{"compound": "NbNi2", "space_group": "Immm", "method": "SevenNet-0 (machine-learned potential)", "Hill-averaged shear modulus G_H [GPa]": 46.69, "isotropic Young's modulus in the Voigt–Reuss–Hill (VRH) scheme [GPa]": 131.6, "highest zone-center phonon frequency of the computed cell [cm⁻¹]": 238.9, "Poisson's ratio (Hill)": 0.409, "longitudinal wave velocity of the polycrystalline aggregate [km/s]": 5.864, "polycrystalline transverse sound velocity [km/s]": 2.299}
{"compound": "ErPS4", "space_group": "I41/amd", "method": "HSE06", "computed band gap E_g [eV]": 0.00}
{"compound": "D03 Fe₃Al", "method": "PET-OMat-S (machine-learned potential)", "mean atomic volume [A^3/atom]": 11.7}
{"compound": "ordered Cs₀.₅Rb₁.₅PtBiSb", "space_group": "Amm2, #38", "system": "periodic 1/1 multilayer", "method": "HSE06", "calculated density [g/cm³]": 6.236, "mean distance to the closest neighbouring atom [Å]": 3.044, "lattice parameter a [Å]": 6.962, "b lattice parameter [Å]": 7.577, "unit-cell edge length c [Å]": 14.55, "mean Bi–neighbor distance (3 nearest neighbors) [Å]": 2.820}